Crystal & Symmetry & Theory & Result \\
\hline
La$_{2}$SbH$_{3}$ & #12 & r²SCAN & bulk elastic modulus 60 GPa \\
Al$_{3}$Hf$_{5}$C & #193 & r2SCAN+rVV10 & net magnetization 0.00 Bohr magnetons per atom \\